Calculated properties

ErPt (space group Cmcm)
functional: r²SCAN
bulk modulus: 118 GPa

cubic Na2ReO4 (space group Fd-3m, cubic)
functional: r²SCAN
magnetic moment: 0.14 μB/atom

monoclinic Gd2O2(SO4) (space group C2/c, monoclinic)
functional: r²SCAN
remark: without LO-TO splitting
highest zone-center phonon: 1176 cm-1

Cu2NiIn (space group Cmcm), (001) surface
functional: RPBE
adsorption energy of CO by RPBE: -1.19 eV

trigonal Mg3W4Se8Br6 (space group P312, trigonal)
functional: r²SCAN+rVV10
density: 6.27 g/cm³
energy above competing phases: 15 meV/atom
cohesive energy: 4.36 eV/atom

orthorhombic GaGe2Si15Te2 (space group Cmc2_1, orthorhombic)
functional: r²SCAN+D4
barrier to sliding: 1.02 meV/Å²

Mg10Sb2Te7 (space group Imm2), (332) surface
functional: r²SCAN+rVV10
surface energy: 0.51 J/m2

monoclinic K15Sc7Ir8O30 (space group C2/m, monoclinic)
functional: the study of doping limits (r²SCAN, against HSE06's band edges)
p-type doping limit above the valence-band top: -1.26 eV

orthorhombic PbCdRu2O7 (space group Imma, orthorhombic)
functional: r²SCAN
shear modulus: 90 GPa
Young's modulus: 228 GPa

tetragonal YAgTe2 (space group P-42_1m, tetragonal)
functional: r²SCANh
formation energy: -1.16 eV/atom

K2ZrO3 (space group C2/m)
functional: r²SCAN
shear modulus: 45 GPa
Young's modulus: 115 GPa

monoclinic MgMo3B8 (space group C2/m, monoclinic)
functional: r²SCAN
density: 6.26 g/cm³
energy above competing phases: 62 meV/atom
cohesive energy: 6.02 eV/atom
states at Fermi level: 0.26 per eV per atom

monoclinic K2PdSi5S12 (space group C2/m, monoclinic), (100)-oriented surface
functional: r²SCAN
surface energy: 0.07 J/m2

monoclinic Pt4CuAg3 (space group P2/m, monoclinic), (001)-oriented surface
functional: r²SCAN+rVV10
surface energy: 1.59 J/m2

cubic Y2Sc2C3 (space group I2_13, cubic)
functional: r²SCAN+rVV10
volume: 15.8 Å³/atom

ilmenite-type LiTaO3
functional: HSE06
calculated band gap: 6.07 eV
lab value: LiTaO3 (R3c): band gap 4.7 eV

tetragonal NaGaTe2 (space group I4/mcm, tetragonal), elements: metals
functional: r²SCAN+rVV10
energy of the cheapest swap of two unlike atoms: 2.34 eV

Ac2CuO4 (space group I4/mmm)
functional: r²SCAN
calculated least direct gap: 0.38 eV

rhombohedral LuBiO2 (space group R-3m, rhombohedral)
functional: PBEsol
magnetic moment: 0.00 μB/atom

rhombohedral CsZr2(AsO4)3 (space group R-3c, rhombohedral)
functional: r²SCAN+rVV10
density-of-states mass of the electrons: 1.86 mₑ
density-of-states mass of the holes: 9.90 mₑ
electrons' least distance to the next band, among the states near their edge: 0.03 eV
electron mass in the lightest direction: 2.06 mₑ
electron mass in the heaviest direction: 2.53 mₑ
distance from the electrons' edge to the other spin's: 0.00 eV

hexagonal YAl3C3 (space group P6_3/mmc, hexagonal)
functional: HSE06
calculated least direct gap: 1.71 eV

monoclinic Sr3CuO2(O2)2 (space group P2_1/c, monoclinic), (100)-oriented surface
functional: r²SCAN+U+rVV10
ionization potential: 4.55 eV

CuGa2O3(OH) (space group P21/c)
functional: HSE06
calculated least direct gap: 2.96 eV

rhombohedral Ca3Pd2 (space group R-3, rhombohedral)
functional: r²SCAN
bulk modulus: 42 GPa

Co8Ni13B6Sb2 (space group Fm-3m)
functional: r²SCAN
volume: 9.9 Å³/atom

monoclinic CsRbSc4Hf6N12 (space group P2/m, monoclinic)
functional: r²SCAN
Young's modulus: 267 GPa

orthorhombic TbNiGe (space group Pnma, orthorhombic)
functional: r²SCAN
volume: 17.7 Å³/atom

orthorhombic Zn2InPN4 (space group Pmn2_1, orthorhombic)
functional: HSE06
magnetic moment: 0.00 μB/atom

cubic PtGeTe (space group P2_13, cubic)
functional: r²SCAN
formation energy: -0.48 eV/atom

hexagonal Ir3Ga (space group P6_3/mmc, hexagonal)
functional: r²SCAN
formation energy: -0.06 eV/atom

monoclinic Mn2Si(P2O7)2 (space group C2/c, monoclinic)
functional: r²SCAN+U
shear modulus: 42 GPa
Young's modulus: 101 GPa

orthorhombic TaO2I (space group Cmcm, orthorhombic)
functional: r²SCAN
formation energy: -2.35 eV/atom